When Al on Ga's site next to Mn on Ga's site in wurtzite GaN (P63mc) (charge 0, spin 2, about Cs symmetry, nucleus: Ga with 4 N at 1.94 to 1.98 Å, 3.16 Å from the atom with the most spin) is calculated with PBEsol on HSE06 geometries, the C_Q(⁶⁹Ga) is 7.71 MHz and the Voronoi spin population of the atom is 0.006 electrons.